Calculated properties

Within r2SCAN+rVV10, the CHF3/GaN(10-10) adsorption system with a bare substrate (molecular adsorption, coverage 1.01 nm⁻²) is found to have a shortest nonbonded distance from adsorbate F to surface Ga of 2.51 Å, a largest change in C-F bond length on adsorption of 0.025 Å and a largest change in C-H bond length on adsorption of -0.001 Å.